First-principles data

SrAl₂S₄ [P2₁, #4] by r²SCAN => density ρ 2.58 g/cc, formation energy ΔEcp relative to the most competing phases 37 meV/atom, cohesive energy (E_coh) 4.64 eV atom⁻¹
Lu₂BeO₄ [Pnma, #62] by r²SCAN => density ρ 8.36 g/cc, formation energy ΔEcp relative to the most competing phases 72 meV/atom, cohesive energy (E_coh) 6.94 eV atom⁻¹